DFT results

PBEsol on r2SCAN+rVV10 geometries gives a free-standing (101)-oriented anatase TiO2 film (I41/amd, 2 cation layers thick) (no adsorbates) (remark: not checked against measurements; these methods wrongly put other TiO2 phases below rutile) a formation energy from the bulk rutile polymorph (P42/mnm) of 250.2 meV per cation and an energy of the parent bulk crystal relative to bulk rutile (P42/mnm) of -63.4 meV per cation.